First-principles data

SrAu$_2$Ga$_3$ (C2/m)
functional: r2SCAN
absorption of a small sphere in water (400 to 700 nm): 19 μm²/μm³
absorption of a small sphere in water (700 to 1350 nm): 4.2 μm²/μm³

Ca$_2$Cu$_3$Ga$_4$Al (P-4m2)
functional: r2SCAN
absorption of a small sphere in water (400 to 700 nm): 24 μm²/μm³
absorption of a small sphere in water (700 to 1350 nm): 4.7 μm²/μm³

LaRu2GeC (Cmcm)
functional: r2SCAN
absorption of a small sphere in water (400 to 700 nm): 14 μm²/μm³
absorption of a small sphere in water (700 to 1350 nm): 6.3 μm²/μm³

CaLa$_2$Al (P4/mmm)
functional: r2SCAN
absorption of a small sphere in water (400 to 700 nm): 23 μm²/μm³
absorption of a small sphere in water (700 to 1350 nm): 4.9 μm²/μm³

Y$_2$Pt$_4$CuAs$_3$ (P-4m2)
functional: r2SCAN
absorption of a small sphere in water (400 to 700 nm): 16 μm²/μm³
absorption of a small sphere in water (700 to 1350 nm): 7.5 μm²/μm³

Sc$_3$Zn$_3$N (Fd-3m)
functional: r2SCAN
absorption of a small sphere in water (400 to 700 nm): 20 μm²/μm³
absorption of a small sphere in water (700 to 1350 nm): 4.7 μm²/μm³

SrAu$_2$Sb (Cmcm)
functional: r2SCAN
absorption of a small sphere in water (400 to 700 nm): 14 μm²/μm³
absorption of a small sphere in water (700 to 1350 nm): 6.4 μm²/μm³

Sr$_3$Zn$_7$Ga$_4$ (C2/m)
functional: r2SCAN
absorption of a small sphere in water (400 to 700 nm): 15 μm²/μm³
absorption of a small sphere in water (700 to 1350 nm): 3.7 μm²/μm³

MnB$_4$ (Immm)
functional: r2SCAN
absorption of a small sphere in water (400 to 700 nm): 6.5 μm²/μm³
absorption of a small sphere in water (700 to 1350 nm): 4.0 μm²/μm³

CaCr$_4$C$_4$ (I4/m)
functional: r2SCAN
absorption of a small sphere in water (400 to 700 nm): 15 μm²/μm³
absorption of a small sphere in water (700 to 1350 nm): 5.3 μm²/μm³

quadruple perovskite SmCu3Mn4O12
functional: r²SCAN+U
absorption of a small sphere in water (400 to 700 nm): 7.6 μm²/μm³
absorption of a small sphere in water (700 to 1350 nm): 3.7 μm²/μm³

Heusler LuAu$_2$In
functional: r2SCAN
absorption of a small sphere in water (400 to 700 nm): 29 μm²/μm³
absorption of a small sphere in water (700 to 1350 nm): 2.6 μm²/μm³

La$_3$ZnN (Pnma)
functional: r²SCAN+rVV10
absorption of a small sphere in water (400 to 700 nm): 24 μm²/μm³
absorption of a small sphere in water (700 to 1350 nm): 5.7 μm²/μm³

Sc4In (I4/mmm)
functional: r2SCAN
absorption of a small sphere in water (400 to 700 nm): 19 μm²/μm³
absorption of a small sphere in water (700 to 1350 nm): 7.1 μm²/μm³

Y$_4$Ru$_3$Au (P4/mmm)
functional: r2SCAN
absorption of a small sphere in water (400 to 700 nm): 20 μm²/μm³
absorption of a small sphere in water (700 to 1350 nm): 6.6 μm²/μm³

Pd$_3$AuZn$_4$ (P4/mmm)
functional: r2SCAN
absorption of a small sphere in water (400 to 700 nm): 31 μm²/μm³
absorption of a small sphere in water (700 to 1350 nm): 2.6 μm²/μm³

Rh$_4$IrZn (Pmmm)
functional: r2SCAN
absorption of a small sphere in water (400 to 700 nm): 8.0 μm²/μm³
absorption of a small sphere in water (700 to 1350 nm): 1.7 μm²/μm³

Sc$_3$Pd$_2$Zn$_3$ (P-62m)
functional: r2SCAN
absorption of a small sphere in water (400 to 700 nm): 22 μm²/μm³
absorption of a small sphere in water (700 to 1350 nm): 4.8 μm²/μm³

Ca$_2$Ta$_2$O$_6$F (Fd-3m)
functional: r2SCAN
absorption of a small sphere in water (400 to 700 nm): 0.77 μm²/μm³
absorption of a small sphere in water (700 to 1350 nm): 1.0 μm²/μm³

SrZn3 (Pnma)
functional: r2SCAN
absorption of a small sphere in water (400 to 700 nm): 24 μm²/μm³
absorption of a small sphere in water (700 to 1350 nm): 3.9 μm²/μm³

Sc$_3$Sb$_2$O$_2$ (C2/m)
functional: r2SCAN
absorption of a small sphere in water (400 to 700 nm): 12 μm²/μm³
absorption of a small sphere in water (700 to 1350 nm): 5.0 μm²/μm³

V$_2$IrC (R3m)
functional: r2SCAN
absorption of a small sphere in water (400 to 700 nm): 9.4 μm²/μm³
absorption of a small sphere in water (700 to 1350 nm): 2.8 μm²/μm³

KCd$_2$Zn$_2$P$_3$ (R-3m)
functional: r2SCAN
absorption of a small sphere in water (400 to 700 nm): 5.3 μm²/μm³
absorption of a small sphere in water (700 to 1350 nm): 1.8 μm²/μm³

MoGaAl4 (Cmc21)
functional: r2SCAN
absorption of a small sphere in water (400 to 700 nm): 7.9 μm²/μm³
absorption of a small sphere in water (700 to 1350 nm): 3.5 μm²/μm³

SnBi$_3$ (R-3m)
functional: r²SCAN+rVV10
absorption of a small sphere in water (400 to 700 nm): 6.5 μm²/μm³
absorption of a small sphere in water (700 to 1350 nm): 2.0 μm²/μm³

Sr$_3$Pd$_2$O$_5$ (Immm)
functional: r2SCAN
absorption of a small sphere in water (400 to 700 nm): 8.6 μm²/μm³
absorption of a small sphere in water (700 to 1350 nm): 0.51 μm²/μm³

CaLa3O4Se3 (Amm2)
functional: r2SCAN
absorption of a small sphere in water (400 to 700 nm): 21 μm²/μm³
absorption of a small sphere in water (700 to 1350 nm): 1.9 μm²/μm³

Ni$_3$Pt$_2$Al$_4$ (C2/m)
functional: r2SCAN
absorption of a small sphere in water (400 to 700 nm): 20 μm²/μm³
absorption of a small sphere in water (700 to 1350 nm): 6.2 μm²/μm³

IrPd$_2$Pt$_3$ (C2/m)
functional: r2SCAN
absorption of a small sphere in water (400 to 700 nm): 9.9 μm²/μm³
absorption of a small sphere in water (700 to 1350 nm): 1.7 μm²/μm³

Co7Pd (Fm-3m)
functional: r2SCAN
absorption of a small sphere in water (400 to 700 nm): 14 μm²/μm³
absorption of a small sphere in water (700 to 1350 nm): 3.6 μm²/μm³

Ca2Y2Pd3 (R-3m)
functional: r2SCAN
absorption of a small sphere in water (400 to 700 nm): 36 μm²/μm³
absorption of a small sphere in water (700 to 1350 nm): 6.5 μm²/μm³

ScZrAl (P4/nmm)
functional: r2SCAN
absorption of a small sphere in water (400 to 700 nm): 17 μm²/μm³
absorption of a small sphere in water (700 to 1350 nm): 5.5 μm²/μm³